According to DFT-r2SCAN, the Sn_Zr defect in baddeleyite (zirconia) (neutral) has a displacement of Sn from the lattice site of 0.07 Å.
According to DFT-HSE06, the Re_Si defect in beta-silicon nitride (P6_3/m, #176) (net spin 2 μB at charge +1 and 1 μB at charge 0) (remark: such energies were too low in their lab check) has a vertical emission energy if radiative (electron capture at charge +1) of 2.99 eV, a vertical photoionization energy (electron release from charge 0) of 4.23 eV, a vertical emission energy if radiative (hole capture at charge 0) of 1.54 eV and a vertical photoionization energy (hole release from charge +1) of 2.78 eV.
At the optB88-vdW//rev-vdW-DF2 level, an adlayer of CHC on Co(0001) (0.85 nm² cell) (remark: not checked against measurements; the surface itself rearranges) shows a mean formation energy per adsorbate (9.4 per nm², against CH4(g) and H2(g)) of 3.32 eV.
According to r2SCAN on HSE06 geometries, a Sn_Si-F_i pair in alpha-quartz silica (charge 0, spin 1/2, about C1 symmetry, nucleus: O with 1 Si at 1.68 Å and 1 Sn at 2.07 Å, with the most spin) (remark: HSE06, which gave the structure, may spread the hole too far; in a test radical the isotropic part was over 25% off the all-electron value) has an isotropic ¹⁷O hyperfine coupling a of -89.9 MHz and an axial ¹⁷O hyperfine coupling b (A∥ = a + 2b) of -109 MHz.